Simulation summary

In3AsSbP in Cmc21
functional: PET-OMat-S (machine-learned potential)
remark: doubtful: the cell and its end members may not have kept one structure
mixing energy relative to In₃AsSb₂ and In₃AsP₂ in the Cmc21 structure: 16.42 meV per atom